| formula | system | method | remark | result |
|---|---|---|---|---|
| bare amorphous Al2O3 | Cl atom (in Cl3Hf; bonded to Hf, and to Al of the surface) of reacted HfCl4 (split into Cl3Hf (on Al and O) and Cl (on Al)), coverage 0.90 per nm² | PBEsol ΔSCF on r²SCAN+rVV10 geometries | its lab check passed, but had no case like this; one small patch, and a learned potential made the glass; other products may be lower | Cl 2p3/2 core ionization energy (relative to the vacuum level of the surface with no adsorbate, calibrated using one experimental peak) 206.09 eV |
| amorphous SiO2 with 4.1 OH per nm² | Cl atom (in Cl3Ta; bonded to Ta; accepting an H bond from O; Cl-Ta 2.33 Å; one of 2 alike) of the adsorbed product of the step O-H* + O-TaCl4* → (O)2TaCl3* + HCl (earlier: TaCl5 binds at O-H and loses Cl as HCl), coverage 0.69 per nm² | PBEsol ΔSCF on r²SCAN+rVV10 geometries | its lab check passed, but had no case like this; one small patch, and a learned potential made the glass; the surface is metastable, as it has a lower form; the product may have lower forms | Cl 2p3/2 core ionization energy (relative to the vacuum level of the surface with no adsorbate, calibrated using one experimental peak) 205.46 eV |
| monoclinic HfO2(-111) hydroxylated to 2.3 bridged and 2.3 terminal OH groups/nm² | Cl atom (in Cl5Si2; bonded to Si; one of 3 alike) of the adsorbed product of the step O-H* + Si2Cl6 → O-Si(SiCl3)Cl2* + HCl (SiCl3 = trichlorosilyl), surface coverage 0.76 nm⁻² | HSE06 ΔSCF on r²SCAN+rVV10 geometries | its lab check passed, but had no case like this; the product may have lower forms | Cl 2p3/2 core ionization energy (relative to the vacuum level of the surface with no adsorbate, calibrated using one experimental peak) 204.34 eV |
| O(2×2)/Ru(0001) surface with hcp-site O at 1/4 ML coverage | Cl atom (bonded to Zr, and to Ru of the surface; one of 2 alike) of intact adsorbed ZrCl4, surface coverage 0.99 nm⁻² | r²SCAN ΔSCF on r²SCAN+rVV10 geometries | its lab check passed, but had no case like this | Cl 2p3/2 core-level binding energy (CLBE, Fermi-level reference, aligned to one measured peak) 198.48 eV |
| clean Si(100)-p(2×2) with buckled dimers | Cl atom (bonded to Si of the surface) of reacted ClF3 (split into Cl (on Si) and 3 × F (on Si)), surface coverage 0.85 nm⁻² | PBEsol ΔSCF on r²SCAN+rVV10 geometries | other products may be lower | Cl 2p3/2 core ionization energy (relative to the vacuum level of the surface with no adsorbate, calibrated using one experimental peak) 203.90 eV |
| clean a-InGaZnO4 slab | Cl atom (bonded to Si; one of 2 alike) of intact adsorbed SiHCl3, surface coverage 0.86 nm⁻² | r²SCAN ΔSCF on r²SCAN+rVV10 geometries | its lab check passed, but had no case like this; one small patch, and a learned potential made the glass; partly dissociated, with a bond stretched by over 18%; at best metastable, as a reacted form is lower | Cl 2p3/2 core ionization energy (relative to the vacuum level of the surface with no adsorbate, calibrated using one experimental peak) 205.78 eV |
| clean β-Si3N4(0001) surface | Cl atom (in Cl3Hf; bonded to Hf, and to Si of the surface; one of 3 alike) of the adsorbed product of the step HfCl4 → HfCl3* + Cl*, surface coverage 0.67 nm⁻² | PBEsol ΔSCF on r²SCAN+rVV10 geometries | its lab check passed, but had no case like this; the surface is metastable, as it has a lower form; the product may have lower forms | Cl 2p3/2 core ionization energy (relative to the vacuum level of the surface with no adsorbate, calibrated using one experimental peak) 205.94 eV |
| bare Mo(110) slab | Cl atom (bonded to Hf, and to 3 Mo of the surface; one of 2 alike) of intact adsorbed HfCp2Cl2, surface coverage 0.89 nm⁻² | RPBE ΔSCF on r²SCAN+rVV10 geometries | its lab check passed, but had no case like this; at best metastable, as a reacted form is lower | Cl 2p3/2 core-level binding energy (CLBE, Fermi-level reference, aligned to one measured peak) 199.87 eV |